According to HSE06+D3(BJ), hexagonal Sb$_2$Te (space group P$\bar{3}$m1) (under biaxial strain of +2% in the (0001) plane) has a calculated band gap of 0.00 eV. According to HSE06 hybrid DFT, YRu$_2$Ge$_2$ (space group I4/mmm) (using the CaRu$_2$Ge$_2$ cell parameters) has a calculated band gap of 0.00 eV. At the r2SCAN meta-GGA level, Al$_2$In$_2$PAsSb$_2$ (space group Cm) (uniaxial strain ε = -1.5% along [100]) shows a calculated band gap of 0.20 eV. According to DD-r2SCANH, GaAl$_3$P$_3$Sb (space group Pmm2) (using the GaAl$_3$P$_3$As cell parameters) has a calculated band gap of 1.39 eV.